Computed values

Task: estimate the PBE result for the point defect Sn_{Si}[0] (next to 3 Si and 1 Sn) in SnSi₂ (C2/m, no. 12) (36-atom supercell, Sn-rich conditions).
Answer: E_f 0.3 eV

Q: What does PBEsol give for a neutral O interstitial in Hf2TiNbN4 (Pmmm) (32-atom cell, from the pure elements)?
A: The E_f is 0.2 eV.

Q: What does PBEsol give for a neutral S vacancy (site 2 of 2) in 4H-ZnS (P63mc) (32-atom cell, S-rich)?
A: The E_f is 3.7 eV.

Q: What does PBE give for the point defect Mg_{Cd}[0] in MgCdSn₂O₆ (R3, no. 146) (40-atom supercell, referenced to the pure elements)?
A: The E_f is -3.1 eV.

Q: What does PBEsol give for a neutral Ga-on-Ge antisite in V6GaGe (Pm-3) (32-atom cell, from the pure elements)?
A: The E_f is 0.8 eV.

Task: estimate the PBE result for a neutral Li vacancy in Li2PtH4 (I4/mmm) (28-atom cell, from the pure elements) (remark: doubtful: it includes the strain energy of another functional's geometry).
Answer: E_f 3.7 eV

Q: What does PBE give for the point defect Hᵢ[0] in rosiaite (PbSb₂O₆) (27-atom supercell, referenced to the pure elements)?
A: The E_f is 0.9 eV.

Q: What does SevenNet-0 (machine-learned potential) give for a neutral Sn vacancy in Ag6InSn (Pmm2) (32-atom cell, from the pure elements)?
A: The E_f is -0.2 eV.

Q: What does BLYP give for the point defect Oᵢ[0] in cuprite (Cu₂O) (24-atom supercell, Cu-rich conditions) (remark: doubtful: it includes the strain energy of another functional's geometry)?
A: The E_f is 2.2 eV.

Task: estimate the TPSS result for the point defect V_{Y}[0] (site 1 of 2) in Y₂ScAlN₄ (P2/m, no. 10) (32-atom supercell, referenced to the pure elements) (remark: doubtful: it includes the strain energy of another functional's geometry).
Answer: E_f 7.9 eV

Task: estimate the PET-OMat-S (machine-learned potential) result for the point defect V_{Ge}[0] (next to 3 Ge and 1 Si) in SiGe (P2₁/m, no. 11) (in-plane biaxial strain of +2%, (001) orientation (pseudocubic {110}), 64-atom simulation cell, Ge-rich growth conditions).
Answer: E_f 2.8 eV

Task: estimate the LDA result for a neutral Sc vacancy in ScAl3C3 (P63/mmc) (56-atom cell, from the pure elements) (remark: doubtful: it includes the strain energy of another functional's geometry).
Answer: E_f 7.0 eV

Q: What does SevenNet-0 (machine-learned potential) give for the point defect V_{N}[0] in BC₂N (P222₁, no. 17) (biaxially strained by -0.8% in the (010) plane, supercell of 64 atoms, pure-element chemical potentials)?
A: The E_f is 4.3 eV.

Q: What does PET-OMAD-S (machine-learned potential) give for the point defect Ti_{Zr}[0] in ZrTi₂ (P6/mmm, no. 191) (36-atom supercell, Zr-rich conditions)?
A: The E_f is 0.0 eV.

Q: What does r2SCAN give for the point defect Liᵢ[0] in Si₃C₂Ge (P2₁, no. 4) (24-atom supercell, referenced to the pure elements)?
A: The E_f is 1.5 eV.

Task: estimate the PET-OMat-S (machine-learned potential) result for the point defect V_{Se}[0] in TaMo₃S₆Se₂ (Imm2, no. 44) (24-atom supercell, referenced to the pure elements) (remark: doubtful: it includes the strain energy of another functional's geometry).
Answer: E_f 2.6 eV